Simulation summary

[r²SCAN+rVV10] aminated m-HfO2(001) surface with bridging NH2 and bridging OH coverages of 3.8 and 3.8 nm⁻², respectively, F atom (bonded to C; one of 6 alike) of intact adsorbed hexafluoroacetylacetone (enol), surface concentration Γ = 0.95 nm⁻² (remark: the surface is metastable, as it has a lower form; at best metastable, as a reacted form is lower; a bond of the surface opens): d(F–C) = 1.34 Å, height above the topmost non-hydrogen atom of the adsorbate-free surface = 4.1 Å